First-principles data

r2SCAN meta-GGA run on Pu2C3-type thorium sesquicarbide, (411) facet finished: specific surface energy = 1.45 J/m2
r2SCAN meta-GGA run on Cu3GaS4 (I-42m), (112) surface finished: specific surface energy = 0.63 J/m2